Computed values

At the r2SCAN meta-GGA level, a sheet of Cr1 Se8 V3 (space group R-3m, rhombohedral) (2L) shows an E_vac − EF of 5.6 eV. According to HSE06 hybrid DFT, a neutral V-on-Zn antisite in VPd9Zn2 (space group P4/mmm) (48-atom cell) has a density of states within about 0.4 eV of the Fermi energy of 0.541 states/eV per atom. According to HSE06 hybrid DFT, the In2 Mg1 Rh3(10-10) surface (space group P-3m1, trigonal) (11.6 Å thick film) has a calculated band gap of 0.0 eV. At the HSE06 hybrid DFT level, a neutral Pb vacancy (site 1 of 5) in Pb5S3SeTe (space group Imm2) (30-atom cell, from the pure elements) (remark: doubtful: it includes the strain energy of another functional's geometry) shows an energy of formation of 2.3 eV.